Computed values

Compound, Case, Method, Remark, ΔE_sub of C relative to the most stable C state there [eV], Interstitial C energy relative to the most stable C site there [eV]
interphase-boundary diffusion of C along coincidence-matched Mo(110)/Ta-terminated WC-prototype TaN(0001), "15:14 surface unit cells, twist angle 0.4°, in-plane strain in TaN of 1.4% and -0.7%", RPBE, the same calculation in r2SCAN missed its lab check; an idealized interface, 2.88, 0.00